{"formula": "Sc4SbS3", "sg": "P63/mmc", "xc": "DFT (r2SCAN)", "smallest principal value of the plasma frequency tensor [eV]": 1.63, "largest plasma energy ħω_p along any direction [eV]": 4.04, "ħω_p,a [eV]": 4.04, "plasma frequency along the b axis [eV]": 4.04, "intraband plasma frequency for c-axis polarisation [eV]": 1.63, "RMS Fermi velocity v_F,rms [10⁵ m/s]": 3.94}